Simulation summary

crystal, space group, functional, result
Bi1 I1 Sr2, R3̄m, GGA-PBEsol, hole eff. mass (directional harmonic avg.) 0.330 m0; G_VRH 13.42 GPa; isotropic Young's modulus in the Voigt–Reuss–Hill (VRH) scheme 33.67 GPa; c11 44.91 GPa; c12 14.98 GPa
Al1 Ga5 N6, R3, DFT-LDA, computed smallest valence-to-conduction band gap at the same k-point 2.474 eV